Simulation summary

reaction Rh(EtCp)(CO)2* + O* → Rh(CO)2* + cyclo[C(CH2CH3)(O)CHCHCHCH]* on Rh(111) by rev-vdW-DF2 (remark: the saddle is only one stage's, and another may be higher; DFT didn't follow the whole path) -> TS Rh···C distance (bond cleavage) 2.84 Å, TS C···O distance (bond formation) 1.45 Å, magnitude of the TS imaginary frequency with the slab atoms held fixed 59 cm-1, net Bader charge of the adsorbate at the transition state -1.04 e, ZPE correction to E$_{a}$,fwd -0.06 eV
reaction Rh(CH2CHCH)* → Rh* + CH2CHCH* on Si-terminated MnP-type RhSi(011) (axes b < a < c) by rev-vdW-DF2 (remark: DFT didn't follow the whole path) -> TS Rh···C distance (bond cleavage) 3.02 Å, magnitude of the TS imaginary frequency with the slab atoms held fixed 68 cm-1, net Bader charge of the adsorbate at the transition state -1.78 e, ZPE correction to E$_{a}$,fwd -0.03 eV
the reaction Rh(CH3C(O)CC(CH3)O)(acac)* → Rh(acac)* + CH3C(O)CC(CH3)O* on Al/Rh-terminated RhAl(110), acac: acetylacetonate by rev-vdW-DF2 (remark: the barrier may be too low, as DFT didn't follow the whole path) -> TS Rh···C distance (bond cleavage) 2.87 Å, magnitude of the TS imaginary frequency with the slab atoms held fixed 48 cm-1, net Bader charge of the adsorbate at the transition state -2.14 e, ZPE correction to E$_{a}$,fwd -0.03 eV